scandium(III) telluride (C2/c), +3% equibiaxial strain in (001) | GGA-PBEsol | lowest optical-branch frequency at the BZ center (negative for an imaginary mode): 62.61 cm⁻¹